DFT results

With DFT-PBEsol, we obtain for roquesite (CuInS2) (+3% biaxial strain in the (001) plane, other dimensions held) an energy relative to the unstrained structure of 17.47 meV atom⁻¹ and a mean in-plane stress (negative in compression) of 4.209 GPa.